compound  symmetry  system  theory  specific surface energy [J/m2]
BaCuPS4  I-4  (1 0 0) slab, t_film = 6.8 Å  DFT-HSE06  0.12
lithium cadmium indium selenide LiCdInSe3  Cm  (0 1 0) slab, t_film = 8.4 Å  DFT-PBEsol  0.37